Calculated properties

Formula; Symmetry; System; Theory; Remark; Result
Cu1 Ni1; #59; (001) plane strained biaxially by +0.75%; MACE-MPA-0 (machine-learned potential); -; volume 11.4 A^3/atom
Tl2CrI6O18; R-3; -; PBE+U; -; magnetic moment per atom 0.07 μB per atom
Cu1 Nb2; #123; -; r2SCAN; -; "average DOS within approximately ±0.2 eV of the Fermi level 0.623 states/eV per atom; average v_F 4.859 10⁵ m/s"
Cd1 Mn1 Te2; #164; -; PBEsol; not the ground state; volume 25.0 A^3/atom